At the r²SCAN+rVV10 on rev-vdW-DF2 geometries level, an ordered monolayer of the thiol C18H38S (R-SH → RS* + ½ H2, R = octadecyl) on adsorbate-free Ni(111) surface (5.5 molecules/nm², 2 per cell) (remark: not checked against measurements; uncertain by about 0.2 μB) shows a FM slab spin moment difference, coated minus uncoated of -0.4 μB per molecule.